Computed values

KErO2 (space group R-3m, rhombohedral), substitutional nitrogen impurity at the oxygen site by HSE06 (remark: 4f levels left out) → (2+/+) charge transition level above the VBM 1.02 eV, (2+/+) charge transition level below the CBM 4.62 eV, (+/0) charge transition level above the VBM 1.34 eV, (+/0) charge transition level below the CBM 4.30 eV, (0/-) charge transition level above the VBM 2.49 eV, (0/-) charge transition level below the CBM 3.15 eV
Si (silicon), nitrogen interstitial, growth conditions giving the lowest defect formation energy by r2SCAN with HSE06 band edges → defect formation energy of the +1 charge state for EF at the valence band edge 2.77 eV, defect formation energy of the 0 charge state for EF at the valence band edge 3.30 eV, defect formation energy of the -1 charge state for EF at the valence band edge 4.22 eV
LiInMo3O8 (space group P3m1, trigonal), missing lithium atom by r2SCAN with HSE06 band edges (remark: further charges may be stable) → number of singly occupied orbitals in the 0 charge state 1, number of singly occupied orbitals in the -1 charge state 0.00
NbO2 (niobium dioxide) (space group I41/a, tetragonal), (110) facet, O termination above O and Nb, from the bulk band edges by HSE06 → CBM depth below vacuum 3.69 eV
ZrPtGe (space group Pnma, orthorhombic), (210) facet, Ge termination above Zr by r2SCAN → perpendicular relaxation of the outermost germanium atoms away from the slab's central plane 0.07 Å
SbPS (space group P1, triclinic) by r2SCAN+rVV10 → computed bandgap in the monolayer limit 1.71 eV, computed monolayer direct band gap 1.95 eV, computed monolayer bandgap with SOC 1.62 eV
NaPrO2 (space group I41/amd, tetragonal), substitutional zirconium impurity at the praseodymium site, growth conditions giving the lowest defect formation energy by r2SCAN with HSE06 band edges (remark: further charges may be stable) → defect formation energy of the +1 charge state for EF at the valence band edge -2.75 eV, defect formation energy of the 0 charge state for EF at the valence band edge 1.57 eV
Sr3MgRh3 (space group Cmcm, orthorhombic), (001) facet, half a plane of SrRh termination above Sr by r2SCAN → surface energy γ 1.00 J/m^2
NaCuTiS3 (space group Pnma), Na vacancy, in the growth that favours it most by r2SCAN with HSE06 band edges (remark: further charges may be stable) → defect formation energy of the -1 charge state for EF at the valence band edge 0.51 eV
NaSr2OsO6 (space group P21/c, monoclinic), (10-1) facet, O termination above O and O by r2SCAN → magnetization integrated within the sphere around each topmost Os atom 0.27 μ_B
CrB-type ThCo, (110) facet, Th termination above Co by r2SCAN → perpendicular relaxation of the outermost thorium atoms away from the slab's central plane -0.07 Å
Ca2SiS4 (space group Pnma), (121) surface, ending in S over 2 S, from the bulk band edges by r2SCAN → ionization potential (IP) 6.47 eV
BaSnS3 (space group Pnma, orthorhombic), substitutional fluorine impurity at the sulfur site, crystallographic site 4c, frac. coords. [0.21, 0.25, 0.79] by r2SCAN+rVV10 with HSE06 band edges → number of singly occupied orbitals in the +1 charge state 0.00, number of singly occupied orbitals in the 0 charge state 1, number of singly occupied orbitals in the -1 charge state 0.00
Sr2Fe2OSe2F2 (space group I4/mmm), (101) surface, ending in half a plane of Fe over Se by r2SCAN → direction-averaged surface stress (tensile positive) -0.4 N/m
Ag2MgSiS4 (space group I-4, tetragonal), substitutional nitrogen impurity at the sulfur site, growth conditions giving the lowest defect formation energy by r2SCAN with HSE06 band edges (remark: further charges may be stable) → defect formation energy of the +1 charge state for EF at the valence band edge 3.56 eV, defect formation energy of the 0 charge state for EF at the valence band edge 2.98 eV, defect formation energy of the -1 charge state for EF at the valence band edge 3.79 eV
Co0.5Fe0.5Si (space group P213, cubic), random-alloy phase by r2SCAN → mean atomic volume 10.7 A^3/atom
alpha-potassium hydrogen fluoride (space group I4/mcm, tetragonal), missing fluorine atom by r2SCAN with HSE06 band edges → (+/-) charge transition level above the VBM 6.77 eV, (+/-) charge transition level below the CBM 2.62 eV
AlN (aluminum nitride), ruthenium interstitial, growth conditions giving the lowest defect formation energy by r2SCAN with HSE06 band edges → defect formation energy of the -3 charge state for EF at the valence band edge 25.32 eV, defect formation energy of the -4 charge state for EF at the valence band edge 30.85 eV
Ca2ZnN2 (space group I4/mmm, tetragonal), missing zinc atom by HSE06 → (3+/2+) charge transition level above the VBM 0.12 eV, (3+/2+) charge transition level below the CBM 1.53 eV, (2+/+) charge transition level above the VBM 1.07 eV, (2+/+) charge transition level below the CBM 0.58 eV
NaLi3SiO4 (space group I41/a, tetragonal), oxygen self-interstitial, growth conditions giving the lowest defect formation energy by r2SCAN with HSE06 band edges → defect formation energy of the +1 charge state for EF at the valence band edge 1.45 eV, defect formation energy of the 0 charge state for EF at the valence band edge 2.42 eV, defect formation energy of the -1 charge state for EF at the valence band edge 5.45 eV, defect formation energy of the -2 charge state for EF at the valence band edge 9.65 eV
Y2Mo3O12 (yttrium molybdate) (space group Pba2, orthorhombic), molybdenum-on-yttrium antisite defect, crystallographic site 4c, frac. coords. [0.19, 0.5, 0.47] by r2SCAN with HSE06 band edges → (3+/2+) charge transition level above the VBM 1.25 eV, (3+/2+) charge transition level below the CBM 3.79 eV, (2+/+) charge transition level above the VBM 2.00 eV, (2+/+) charge transition level below the CBM 3.03 eV, (+/0) charge transition level above the VBM 3.31 eV, (+/0) charge transition level below the CBM 1.72 eV
wurtzite zinc(II) selenide, substitutional fluorine impurity at the selenium site by DD-RSH-CAM → (+/-) charge transition level above the VBM 2.46 eV, (+/-) charge transition level below the CBM 0.66 eV
RbV3O8 (space group P21/m), (010) surface, ending in VO over O, from the bulk band edges by HSE06 → ionization potential (IP) 8.66 eV
Ag2BeSnSe4 (space group I-42m, tetragonal), substitutional strontium impurity at the silver site, growth conditions giving the lowest defect formation energy by r2SCAN+rVV10 with HSE06 band edges (remark: further charges may be stable) → defect formation energy of the +1 charge state for EF at the valence band edge 1.01 eV